Calculated properties

Calculations on Cd(C2H6OS)2(SCN)2 (space group P-1) with r²SCAN+rVV10 shifted to the HSE06 gap yield a refractive index at 589 nm (at 40° from c) of 1.67, a refractive index at 589 nm (at 7° from b) of 1.69 and a refractive index at 589 nm (at 20° from a) of 2.00.